DFT results

Compound; System; Functional; Remark; Lower limit of log10 of the uptake rate on Mo(110) over that on Si3N4 (250 °C); Upper limit of log10 of the uptake rate on Mo(110) over that on Si3N4 (250 °C)
adsorbate-free Mo(110) against non-crystalline Si3N4 with 4.3 NH2 and 4.3 NH per square nanometre; "initial uptake of MoCl5 after the inhibitor HCOOH (100 Pa; a full layer wherever it stays), precursor partial pressure 10 Pa"; transition-state theory on optB88-vdW//r2SCAN+rVV10 (no better than guessing on published processes); "r2SCAN+rVV10 missed its lab check on sticking probabilities; first steps on ideal surfaces, not a film's selectivity; one patch of a glass that a learned potential made; the limits are for a further step that takes 1 s or no time; the slab has a lower form; this approach missed its lab check on selectivity; uptake on Si3N4 may be too low"; -6.0; 4.7